Q: What does DFT-r2SCAN give for scheelite-type CaZnF<sub>4</sub>?
A: The static dielectric constant κ is 12.4.

Task: estimate the DFT-r2SCAN result for RbKNa2SeS [Imm2].
Answer: static dielectric constant κ 8.5

Task: estimate the DFT-PBEsol result for Sr<sub>2</sub>GeO<sub>4</sub> [Ama2] ((010) plane strained biaxially by -1%).
Answer: static dielectric constant κ 12.8

Q: What does DFT-PBEsol give for MgCdZn<sub>2</sub>S<sub>4</sub> [Cm] ((001) in-plane biaxial strain of +2.4%, no out-of-plane cell relaxation)?
A: The static dielectric constant κ is 9.2.

Task: estimate the DFT-PBEsol result for Cu<sub>2</sub>Hg<sub>2</sub>Sc<sub>2</sub>TeS<sub>5</sub> [P1] (remark: doubtful).
Answer: static dielectric constant κ 15.6

Task: estimate the DFT-PBEsol result for MgCd2F6 [P-31m] (on the lattice of MgZn2F6).
Answer: static dielectric constant κ 9.1

Task: estimate the DFT-PBEsol result for MgSe [Cmc2<sub>1</sub>].
Answer: static dielectric constant κ 7.3

Task: estimate the r²SCAN+D3(BJ)-ATM result for GaAl<sub>2</sub>B<sub>2</sub>N<sub>5</sub> [Cm].
Answer: static dielectric constant κ 10.8

Q: What does DFT-PBEsol give for ordered Sc<sub>0.2</sub>Ga<sub>0.8</sub>N [I4/m]?
A: The static dielectric constant κ is 251.3.

Task: estimate the DFT-r2SCAN result for Na<sub>2</sub>PbSnCl<sub>6</sub> [R3].
Answer: static dielectric constant κ 17.1

Q: What does DFT-PBEsol give for KAuCdS<sub>2</sub> [P2/c]?
A: The static dielectric constant κ is 10.3.

Task: estimate the r²SCAN+D3(BJ) result for Ag<sub>3</sub>AlGa<sub>2</sub>O<sub>6</sub> [C2/m].
Answer: static dielectric constant κ 10.4

Q: What does DFT-PBEsol give for La<sub>3</sub>LuO<sub>6</sub> [P3m1] (under uniaxial strain of +2.4% in the [0001] direction)?
A: The static dielectric constant κ is 25.6.

Q: What does r²SCAN+D4 give for Na<sub>2</sub>HOBr [P2<sub>1</sub>/m]?
A: The static dielectric constant κ is 6.4.

Q: What does DFT-r2SCAN give for Al<sub>2</sub>SiSe [I-42d]?
A: The static dielectric constant κ is 11.8.

Q: What does DFT-PBEsol give for MgHgS2 [R-3m] (+0.5% biaxial strain in the (0001) plane)?
A: The static dielectric constant κ is 8.6.